Simulation summary

crystal  space group  theory  result
BaSrBiAsO₆  R3, no. 146  PET-OMat-S (machine-learned potential)  C44 22.25 GPa; polycrystalline Poisson's ratio ν (Hill average) 0.423; isotropic aggregate VP 4.666 km s⁻¹; shear sound speed (polycrystalline) 1.706 km s⁻¹; Debye temperature (elastic) 235.8 K
Y₂Zr₂GeSi  P4mm, no. 99  PET-OMat-S (machine-learned potential)  C44 45.81 GPa; polycrystalline Poisson's ratio ν (Hill average) 0.294; isotropic aggregate VP 4.767 km s⁻¹; shear sound speed (polycrystalline) 2.575 km s⁻¹; Debye temperature (elastic) 301.3 K
W4TaN5  P-6m2  MACE-MPA-0 (machine-learned potential)  C44 154.0 GPa; polycrystalline Poisson's ratio ν (Hill average) 0.323; isotropic aggregate VP 6.443 km s⁻¹; shear sound speed (polycrystalline) 3.291 km s⁻¹; Debye temperature (elastic) 508.5 K
MgCu₂Se₂  P3̄m1, no. 164  SevenNet-0 (machine-learned potential)  C44 27.68 GPa; polycrystalline Poisson's ratio ν (Hill average) 0.334; isotropic aggregate VP 4.164 km s⁻¹; shear sound speed (polycrystalline) 2.077 km s⁻¹; Debye temperature (elastic) 264.4 K
CaPtCu₄  P6̄m2, no. 187  PET-OMAD-S (machine-learned potential)  C44 50.05 GPa; polycrystalline Poisson's ratio ν (Hill average) 0.311; isotropic aggregate VP 4.487 km s⁻¹; shear sound speed (polycrystalline) 2.351 km s⁻¹; Debye temperature (elastic) 316.6 K
CdZn₃SeTe₃  R3m, no. 160  Stillinger-Weber (force field)  C44 21.87 GPa; ω_max(Γ) of the simulation cell 295.1 1/cm; polycrystalline Poisson's ratio ν (Hill average) 0.314; isotropic aggregate VP 4.047 km s⁻¹; shear sound speed (polycrystalline) 2.109 km s⁻¹; Debye temperature (elastic) 230.8 K
NaRhTe₂  R3̄m, no. 166  PET-MAD-S 1.6 (machine-learned potential)  C44 15.06 GPa; polycrystalline Poisson's ratio ν (Hill average) 0.301; isotropic aggregate VP 3.334 km s⁻¹; shear sound speed (polycrystalline) 1.780 km s⁻¹; Debye temperature (elastic) 202.2 K
Pb₅SnSe₃Te₃  P3m1, no. 156  GFN1-xTB (tight binding)  C44 110.6 GPa; polycrystalline Poisson's ratio ν (Hill average) 0.286; isotropic aggregate VP 4.249 km s⁻¹; shear sound speed (polycrystalline) 2.325 km s⁻¹; Debye temperature (elastic) 256.5 K
Al5P3Bi2  R3m  PET-OMat-S (machine-learned potential)  C44 26.59 GPa; polycrystalline Poisson's ratio ν (Hill average) 0.288; isotropic aggregate VP 4.685 km s⁻¹; shear sound speed (polycrystalline) 2.556 km s⁻¹; Debye temperature (elastic) 289.4 K
V₂Ru₃Zn  P4/mmm, no. 123  PET-OMAD-S (machine-learned potential)  C44 103.0 GPa; polycrystalline Poisson's ratio ν (Hill average) 0.302; isotropic aggregate VP 6.099 km s⁻¹; shear sound speed (polycrystalline) 3.247 km s⁻¹; Debye temperature (elastic) 458.2 K
InGa3As2Sb2  R3m  PET-OMat-S (machine-learned potential)  C44 12.07 GPa; polycrystalline Poisson's ratio ν (Hill average) 0.321; empirically predicted hardness HV 2.840 GPa; isotropic aggregate VP 3.689 km s⁻¹; shear sound speed (polycrystalline) 1.896 km s⁻¹; Debye temperature (elastic) 207.1 K
Mg2BeCdS4  R3m  PET-OMat-S (machine-learned potential)  C44 17.09 GPa; polycrystalline Poisson's ratio ν (Hill average) 0.348; isotropic aggregate VP 5.457 km s⁻¹; shear sound speed (polycrystalline) 2.632 km s⁻¹; Debye temperature (elastic) 316.4 K
SrHfCuAs2  I-4m2  PET-OMat-S (machine-learned potential)  C44 14.93 GPa; polycrystalline Poisson's ratio ν (Hill average) 0.322; isotropic aggregate VP 3.554 km s⁻¹; shear sound speed (polycrystalline) 1.823 km s⁻¹; Debye temperature (elastic) 215.1 K
Hg₃Zn₃S₅Se  P3m1, no. 156  Stillinger-Weber (force field)  C44 24.33 GPa; polycrystalline Poisson's ratio ν (Hill average) 0.344; isotropic aggregate VP 4.348 km s⁻¹; shear sound speed (polycrystalline) 2.118 km s⁻¹; Debye temperature (elastic) 249.6 K
Sr₃Ag₂Zn₂P₄  P3̄m1, no. 164  PET-OMat-S (machine-learned potential)  C44 30.78 GPa; polycrystalline Poisson's ratio ν (Hill average) 0.248; isotropic aggregate VP 4.632 km s⁻¹; shear sound speed (polycrystalline) 2.682 km s⁻¹; Debye temperature (elastic) 312.9 K
TiIrRhSn  I-4m2  DFT (PBEsol)  C44 86.11 GPa; polycrystalline Poisson's ratio ν (Hill average) 0.324; isotropic aggregate VP 5.236 km s⁻¹; shear sound speed (polycrystalline) 2.674 km s⁻¹; Debye temperature (elastic) 358.6 K